{"formula": "InAl3P2Sb2", "sg": "P3m1, No. 156", "xc": "r2SCAN", "remark": "without LO-TO splitting", "highest zone-center phonon frequency [cm⁻¹]": 429}
{"formula": "InGaSe3", "sg": "P63/mmc", "xc": "MACE-MPA-0 (machine-learned potential)", "volume [Å³ per atom]": 25.6}